Simulation summary

cyclo[CCCCHCHCH] adsorbed on Si/Ti-terminated C54-TiSi2(131) (axes a < b < c)
functional: rev-vdW-DF2
remark: this method missed its lab check
formation energy (against CH4(g) and H2(g)): 6.66 eV

slab of Si(110) whose top-layer atoms are each capped with one H, etch step (*Si)(*SiH)SiF2 + HCl(g) → (*Si)SiClF2 + *SiH2 (HCl breaking the Si-Si chain bond; once the site has reacted with 1 HF), simulation cell of 1.25 nm²
functional: r2SCAN+rVV10
remark: this method missed its lab check on barriers
activation barrier (from the adsorbed state): 1.24 eV
transition-state energy (relative to the separated reactants): 1.04 eV
reverse barrier: 1.14 eV

CH$_{3}$NC on the (111) surface of nickel
functional: rev-vdW-DF2
remark: this method missed its lab check
formation energy (against CH4(g), NH3(g) and H2(g)): 2.19 eV

Rh$_{2}$SrGe$_{2}$ in I4/mmm, after r2SCAN structural relaxation
functional: HSE06 + Boltzmann transport with a constant mean free path
remark: the same calculation in r2SCAN missed its lab check; the mean Hall coefficient's sign depends on the scattering that is assumed
ordinary weak-field Hall coefficient at 295 K (negative if electron-like) (field along a): 3.14 ×10⁻¹⁰ m³/C
ordinary weak-field Hall coefficient at 295 K (negative if electron-like) (field along c): -4.79 ×10⁻¹⁰ m³/C
ordinary weak-field Hall coefficient at 295 K (negative if electron-like) (averaged over directions): 0.493 ×10⁻¹⁰ m³/C